Computed values

Compound	Symmetry	Case	Method	Remark	Result
Cd5ZnS3Se3	P3m1	-2.25% biaxial strain in the (10-10) plane	TPSS	-	m_h* (harmonic average over directions) 0.299 m_e
CuAgSbO3	#7	at 10 GPa	r2SCAN+D3(BJ)	doubtful	m_h* (harmonic average over directions) 2.537 m_e
cadmium gallate	#111	-	PBEsol	doubtful	m_h* (harmonic average over directions) 0.723 m_e
Cs3NaAu2Sb2	#6	-	PBEsol	doubtful	m_h* (harmonic average over directions) 1.249 m_e
KYHfTiO6	#216	-	PBEsol	doubtful	m_h* (harmonic average over directions) 1.199 m_e
Mg2BiSbO6	#148	-	PBEsol	-	m_h* (harmonic average over directions) 2.210 m_e; median energy of optical excitations 6.389 eV
Mo3S2Se4	#8	-	r2SCAN+D3(BJ)	-	m_h* (harmonic average over directions) 0.833 m_e
C2H6N10O2	#2	at 4.5 GPa	HLE16	doubtful	m_h* (harmonic average over directions) 3.648 m_e
SrGaAlSe4	P4/nbm	-	PBEsol	-	m_h* (harmonic average over directions) 0.686 m_e
Cs4MgCdSn2	#8	-	PBEsol+D3(BJ)	doubtful	m_h* (harmonic average over directions) 0.772 m_e
PbMg7S6Se2	P3m1	-	r2SCAN+rVV10	-	m_h* (harmonic average over directions) 4.212 m_e
strontium pyrotantalate	#36	+3% biaxial strain in the (001) plane, other dimensions held	r2SCAN	doubtful	m_h* (harmonic average over directions) 2.654 m_e
Ca2PbO3	#164	-	LDA	-	m_h* (harmonic average over directions) 0.646 m_e; polycrystalline shear modulus in the Voigt-Reuss-Hill approximation 71.75 GPa; Hill Young's modulus E_H 180.1 GPa; single-crystal elastic constant C11 212.4 GPa; single-crystal elastic constant C12 69.42 GPa
Ca3YNP2	#71	-	r2SCAN	-	m_h* (harmonic average over directions) 0.308 m_e
Y2CdS4	Fd-3m	on the lattice of Sc2CdS4	LDA	-	m_h* (harmonic average over directions) 0.412 m_e
C6H4ClNO	#4	-	rVV10	doubtful	m_h* (harmonic average over directions) 2.231 m_e